Calculated properties

## Si–Si bond rupture in aqueous medium with F⁻ as the etching species (silicon represented by the cluster SiH(SiH<sub>3</sub>)(OH)–SiH<sub>3</sub>), 3 further explicit waters, etchant at 1 mol/L, associative path
ωB97M-V/C-PCM//B3LYP-D4 results
remark: this method missed its lab check; the change with temperature is unreliable; rough, as its top isn't a saddle
log10 of the Eyring rate constant per bond (s⁻¹) at 80 °C and 1 M etchant: 4.3

## Si–O bond cleavage in Si(OSiH<sub>3</sub>)<sub>2</sub>(OH)-OSiH<sub>3</sub> (a cluster model of SiO<sub>2</sub>) by F⁻ in aqueous solution, 3 further explicit waters, etchant at 1 mol/L, associative path
r2SCAN-D4/SMD//B3LYP-D4 results
remark: this method missed its lab check; the change with temperature is unreliable
log10 of the Eyring rate constant per bond (s⁻¹) at 80 °C and 1 M etchant: 1.4

## the aqueous cleavage of the Si-C bond of Si(OH)3-CH2OH (a cluster model of a low-k film, as made or after a plasma) by acid hydrolysis with H3O⁺, 3 further explicit waters, etchant at 1 mol/L, dissociative path
r2SCAN-D4/SMD//B3LYP-D4 results
remark: this method missed its lab check; the change with temperature is unreliable; probably too high, as the hydronium must stay beside the bond
log10 of the Eyring rate constant per bond (s⁻¹) at 80 °C and 1 M etchant: -13.5
log10 of the Eyring rate constant per bond (s⁻¹) at 160 °C and 1 M etchant: -10.5

## Si-N bond breaking by HF(aq) in a cluster model of polysilazane or H-rich silicon nitride (SiH(NH<sub>2</sub>)<sub>2</sub>-NHSiH<sub>3</sub>), 3 further explicit waters, etchant at 1 mol/L, associative path
ωB97M-V/C-PCM//B3LYP-D4 results
remark: this method missed its lab check; the change with temperature is unreliable; probably overstates the barrier, as another protonated group would leave first; ωB97M-V's Si-N barriers are far below those from measured etch rates
log10 of the Eyring rate constant per bond (s⁻¹) at 80 °C and 1 M etchant: 2.8

## aqueous cleavage of the Si-P bond of SiH2(OH)-PH2 (a cluster model of phosphorus-doped silicon) by water, 3 further explicit waters, in pure water, associative path
r2SCAN-D4/SMD//B3LYP-D4 results
remark: this method missed its lab check; the change with temperature is unreliable
log10 of the reaction rate per bond in 1/s from the Eyring equation for pure water at 80 °C: -0.6
log10 of the reaction rate per bond in 1/s from the Eyring equation for pure water at 160 °C: 0.6

## reaction SiH(SiH<sub>3</sub>)(OH)-SiH<sub>3</sub> + OH⁻ (Si-Si cleavage, aqueous, Si cluster model), 3 further explicit waters, etchant at 1 mol/L, associative path
DLPNO-CCSD(T)/CBS//B3LYP-D4 plus ωB97M-V/SMD solvation results
remark: this method missed its lab check; the change with temperature is unreliable
log10 of the Eyring rate constant per bond (s⁻¹) at 80 °C and 1 M etchant: 3.9

## the aqueous oxidation of the Si-Si bond of SiH-Si across the dimer of a nine-atom cage cut from Si(100) and capped with H (a cluster model of silicon) by H2O2, 3 further explicit waters, etchant at 1 mol/L, multistep oxidation
PBE0-D3(BJ)/SMD//B3LYP-D4 results
remark: this method missed its lab check; the change with temperature is unreliable
log10 of the Eyring rate constant per bond (s⁻¹) at 80 °C and 1 M etchant: -5.4

## aqueous cleavage of the Si-O bond of Si(OSiH3)2(CH3)-OSiH3 (a cluster model of a low-k organosilicate) by water (helped by H2PO4⁻), 3 further explicit waters, etchant at 1 mol/L, associative path
ωB97M-V/C-PCM//B3LYP-D4 results
remark: this method missed its lab check; the change with temperature is unreliable
log10 of the Eyring rate constant per bond (s⁻¹) at 80 °C and 1 M etchant: -0.9
log10 of the Eyring rate constant per bond (s⁻¹) at 160 °C and 1 M etchant: -0.2

## the aqueous cleavage of the Ge-O bond of Ge(OH)3-OGe(OH)3 (a cluster model of GeO2) by two HF, 3 further explicit waters, etchant at 1 mol/L, its parts already together, associative path
PBE0-D3(BJ)/SMD//B3LYP-D4 results
remark: this method missed its lab check; the change with temperature is unreliable
log10 of the Eyring rate constant per bond (s⁻¹) at 80 °C and 1 M preassociated etchant: 5.7

## H<sub>3</sub>O⁺-assisted cleavage of the Si–N bond by HF in water for the Si(NH<sub>2</sub>)<sub>3</sub>-NHCH<sub>3</sub> cluster model of SiCN, 3 further explicit waters, etchant at 1 mol/L, its parts already together, associative path
ωB97M-V/C-PCM//B3LYP-D4 results
remark: this method missed its lab check; the change with temperature is unreliable; probably overstates the barrier, as another protonated group would leave first; ωB97M-V's Si-N barriers are far below those from measured etch rates
log10 of the Eyring rate constant per bond (s⁻¹) at 80 °C and 1 M preassociated etchant: 7.3

## aqueous-phase reaction of F⁻ with the aluminum silicate model cluster Si(OH)<sub>3</sub>–OAl(OH)<sub>2</sub>(H<sub>2</sub>O) that breaks the Si–O bond, 3 further explicit waters, etchant at 1 mol/L, associative path
LC-ωPBE-D3(BJ)/SMD//B3LYP-D4 results
remark: this method missed its lab check; the change with temperature is unreliable; the metal has fewer neighbors than in many solids, so may react far more easily than its film; the metal may hold too few waters; forms with a further bridge, which can be much lower, were left out
log10 of the Eyring rate constant per bond (s⁻¹) at 80 °C and 1 M etchant: 2.6

## aqueous cleavage of the Si-O bond of Si(OSi(OH)3)(OH)2-OSi(OH)3 (a cluster model of SiO2) by water, 3 further explicit waters, in pure water, associative path
ωB97M-V/C-PCM//B3LYP-D4 results
remark: this method missed its lab check; the change with temperature is unreliable
log10 of the reaction rate per bond in 1/s from the Eyring equation for pure water at 80 °C: -1.1
log10 of the reaction rate per bond in 1/s from the Eyring equation for pure water at 160 °C: -0.5